Calculated properties

Q: What does WC give for Cu3Hf2Rh (space group P4mm, tetragonal) (pressure: 8 GPa)?
A: The theoretical band gap is 0.00 eV.